Calculated properties

At the r²SCAN shifted to the HSE06 gap level, Ag2Ga2GeO6 [C2/m] shows a refractive index at 589 nm (perpendicular to the ab plane) of 2.00, a refractive index at 589 nm (along a) of 2.03 and a refractive index at 589 nm (along b) of 2.03.
At the r²SCAN level, Ti6GeTe2 [P-62m] shows a shear modulus of 42.4 GPa, a Young's modulus of 114 GPa, a Poisson ratio of 0.34, a density of 6.31 g/cm³, a hydrostatic bulk modulus of 119 GPa and a universal anisotropy index of 0.49.
At the r²SCAN level, Ca2ScRh5B2 [P4/mbm] shows an absorption of a small sphere in water (400 to 700 nm) of 20 μm²/μm³ and an absorption of a small sphere in water (700 to 1350 nm) of 7.5 μm²/μm³.
According to r²SCAN, VCrCo6 [P-6m2] has a bulk modulus of 181 GPa.
At the r²SCAN level, HfNb2Al [P4/mmm] (remark: elastically unstable) shows an elastic constant (C11) of 153 GPa, an elastic constant (C12) of 191 GPa, an elastic constant (C13) of 94.5 GPa, an elastic constant (C33) of 243 GPa, an elastic constant (C44) of 63.7 GPa and an elastic constant (C66) of 122 GPa.
At the r²SCAN level, Mn2NiPtN [P4/mmm] shows a reflectance (450 nm) of 51 %, a reflectance (550 nm) of 52 %, a reflectance (633 nm) of 52 % and a reflectance (650 nm) of 52 %.
At the r²SCAN+rVV10 level, Cs3PaNp2S6 [C2/m] shows a volume of 29.8 Å³ per atom.
At the r²SCAN level, NdCuSi [P63/mmc] shows a colour CIELAB (L*) of 66, a colour CIELAB (a*) of 12, a colour CIELAB (b*) of 7 and a colour CIELAB (C*) of 13.
According to r²SCAN, Ca4Y3S8 [C2/m] has an interband ε2 (3 eV) of 0.25 and an interband ε2 (5 eV) of 4.6.
At the r²SCAN level, V8MoCr2 [C2/m] shows a mean Bader charge (V) of 0.24 e, a mean Bader charge (Mo) of -0.97 e and a mean Bader charge (Cr) of -0.46 e.
According to r²SCAN, AuO(OH) [P-1] has a nearest neighbours (O–H) of 1.08 Å and a nearest neighbours (Au–O) of 1.99 Å.
According to r²SCAN, ScAgGe2 [P4/mmm] has a mean Bader basin volume (Sc) of 11.2 Å³, a mean Bader basin volume (Ag) of 18.9 Å³ and a mean Bader basin volume (Ge) of 20.7 Å³.
At the r²SCAN level, Ca2AgSbS4 [Fmm2] shows a density of 3.97 g/cm³.
According to r²SCAN+rVV10, K2SnAs2S6 [P-3] has a mean Bader charge (K) of 0.83 e, a mean Bader charge (Sn) of 1.69 e, a mean Bader charge (As) of 0.82 e and a mean Bader charge (S) of -0.83 e.
At the r²SCAN level, Ra3Co2H12 [P-3m1] shows a r2SCAN gap without the coupling of 2.38 eV.
According to r²SCAN, Li4CoH6 [P4/mnc] has a states at the Fermi level of 0.068 per eV per atom.
According to r²SCAN+U, Li4MnTaO6 [C2] has an electron mass (at 11° from a) of 2.1 m_e, an electron mass (at 11° from the normal to the ab plane) of 3.0 m_e and an electron mass (along b) of 3.4 m_e.
At the r²SCAN+rVV10 level, AgBiP2Se6 [R-3] shows a bulk over shear modulus of 2.07, a longitudinal sound speed of 2.82 km/s, a transverse sound speed of 1.53 km/s, a mean sound speed of 1.71 km/s, a Debye temperature of 172 K and a minimum lattice thermal conductivity of 0.38 W/(m K).
According to r²SCAN+rVV10, Sr2SnGeTe4 [P2/m] has a volume of 33.4 Å³ per atom.
At the r²SCAN level, ScTi3Ir4 [P4/mmm] shows an interband ε2 (3 eV) of 22 and an interband ε2 (5 eV) of 15.
At the r²SCAN+rVV10 level, CsMnSb [P4/nmm] shows a distance to the next valence band of its spin of 0.00 eV.
According to r²SCAN, Y2Ga8Al [P4/mmm] has an interband ε2 (3 eV) of 13 and an interband ε2 (5 eV) of 7.4.
At the r²SCAN level, Pb2NiUS5 [Cmc21] shows a plasma frequency of 0.86 eV, a rms Fermi velocity of 1.30 ×10⁵ m/s, a resistivity times mean free path of 95.9 ×10⁻¹⁶ Ω m², a lowest plasma frequency of 0.29 eV, a highest plasma frequency of 1.42 eV and a resistivity times mean free path along best axis of 37.3 ×10⁻¹⁶ Ω m².
At the r²SCAN level, Ba3Pd2Sn2 [Pbcm] shows a volume of 31.1 Å³ per atom.
According to r²SCAN, CaAuZn2Ga [Imm2] has a nearest neighbours (Au–Zn) of 2.53 Å, a nearest neighbours (Zn–Zn) of 2.53 Å, a nearest neighbours (Zn–Ga) of 2.54 Å and a nearest neighbours (Ca–Au) of 3.19 Å.
According to r²SCAN+rVV10, C12H24N3O12Sm [R3] has an electron mass (in the ab plane) of 15 m_e and an electron mass (along c) of 5.7 m_e.
According to r²SCAN, CuMgV2O7 [P2/c] has an energy above hull of 11 meV/atom, a cohesive energy of 5.49 eV/atom and a density of 3.69 g/cm³.
According to r²SCAN, Mn2Pd3Sb [P-3m1] has a states at the Fermi level of 0.37 per eV per atom.
At the r²SCAN+rVV10 shifted to the HSE06 gap level, K2CaYbBi2 [P-4m2] shows a refractive index at 589 nm (across c) of 2.53 and a refractive index at 589 nm (along c) of 2.52.
According to r²SCAN, PdPt14Zn [Amm2] has a states at the Fermi level per eV per atom of its element (Pd 4d) of 1.36, a states at the Fermi level per eV per atom of its element (Pt 5d) of 1.57 and a states at the Fermi level per eV per atom of its element (Zn 3d) of 0.012.
According to r²SCAN, MgTiPd2Ga2 [P-3m1] has a resistivity times mean free path along worst axis of 12.5 ×10⁻¹⁶ Ω m².
At the HSE06 level, Ta2Te3S [P-6m2] shows a calculated band gap of 0.00 eV.